Calculated properties

At the RPBE ΔSCF on r²SCAN+rVV10 geometries level, a Ge atom (in GeH; bonded to H, and to 4 W of the surface) of reacted GeH4 (split into GeH (on W) and 3 × H (on W)) on adsorbate-free W (110) facet (coverage 0.88 per nm²) (remark: its lab check passed, but had no case like this; a 3p hole stands in for the 3d one; other products may be lower) shows a core-level Ge 3d5/2 binding energy (from the Fermi level, calibrated to one measured line) of 28.64 eV.
According to PBEsol, the band of the twist of SiH2 bonded to Cl and O (mixed with the bend of OH bonded to two Al; one mode per cell) at the reacting site after the step O-H* + SiH2Cl2 → O-SiH2Cl* + HCl on hydroxylated (0001) surface of α-Al2O3 at a bridging OH coverage of 15.3 nm⁻² (1.4 nm² cell) (remark: not checked against measurements; the product may have lower forms; rough, from few k-points) has an infrared intensity (per cell, summed over both in-plane directions) of 100 km/mol.
At the r²SCAN-D4/SMD//B3LYP-D4 with 12 explicit outer waters level, the acid dissociation [Co(C5H7O2)(H2O)4]⁺ ⇌ [Co(C5H7O2)(OH)(H2O)3] + H⁺ in water (ligand, in any protonation state: acetylacetonate) (remark: the same calculation in ωB97M-V/SMD missed its lab check; the method's mean absolute error on like measurements is 2.6 log units) shows a pKa at 25 °C of 4.8.
At the DD-r²SCAN level, a vacancy of O next to a vacancy of Si in α-quartz SiO2 in P3221 (net spin 1 μB at charge +1 and 0 μB at charge 0) (remark: one charge is never the lowest (negative U); from an extrapolated curve; such barriers missed their lab check, and real ones can be far lower) shows a classical capture barrier from the configuration-coordinate curves (hole capture at charge 0) of 0.09 eV.
According to r²SCAN+rVV10//rev-vdW-DF2, RuCp2 adsorbed on Ru(0001) precovered with 1.3 (Cp) per nm² (1.59 nm² cell) (remark: the same calculation in rev-vdW-DF2 missed its lab check on clean surfaces; it binds differently on the clean surface) has a change in adsorption energy from the clean surface (positive if weaker) of 0.58 eV.
At the HSE06 (partly with r²SCAN force constants) + T-matrix and Boltzmann transport level, C replacing Be in alpha-beryllia (charge -4, C relaxed off the site, like an interstitial beside a vacancy, no free-carrier scattering, 1e20 defects/cm³) (remark: the same calculation in r2SCAN missed its lab check on dopants that give free carriers; the defect's scattering is probably a little low) shows a mean phonon-defect scattering rate from the force-constant change alone (3 THz) of 12 ns⁻¹, a mean phonon-defect scattering rate from the force-constant change alone (4 THz) of 62 ns⁻¹, a mean phonon-defect scattering rate from the force-constant change alone (6 THz) of 290 ns⁻¹, a mean phonon-defect scattering rate from the force-constant change alone (8 THz) of 300 ns⁻¹, a mean phonon-defect scattering rate from the force-constant change alone (12 THz) of 280 ns⁻¹ and a mean phonon-defect scattering rate from the force-constant change alone (16 THz) of 350 ns⁻¹.
According to LAK on r²SCAN geometries, a Zn atom (neighbours O at 1.92, 1.93 and 2.03 Å; H at 1.61 Å; nearest metal Zn at 2.64 Å; 1.61 Å from the defect) at an O vacancy holding two H (charge +1; as two H on metals; the missing O was bonded to 2 In and 2 Zn; nearest metals Zn at 1.8 Å, Zn at 2.4 Å, In at 2.5 Å, In at 2.6 Å and Zn at 2.7 Å) in a-In-Zn-O (cation ratio In:Zn = 1:3) (remark: a learned potential made the glass; the structure isn't a minimum in HSE06; this form is never the stable one in HSE06) has a net s spin on the atom (in its PAW sphere) of 0.006 electrons, a net p spin on the atom (in its PAW sphere) of 0.012 electrons and a net d spin on the atom (in its PAW sphere) of 0.011 electrons.
According to RPBE ΔSCF on r²SCAN+rVV10 geometries, a Si atom (bonded to 2 H and 2 Cl, and to N of the surface) of intact adsorbed SiH2Cl2 on TiN(100) (clean surface) (coverage 0.86 per nm²) (remark: its lab check passed, but had no case like this; at best metastable, as a reacted form is lower) has a core-level Si 2p3/2 binding energy (from the Fermi level, calibrated to one measured line) of 101.78 eV.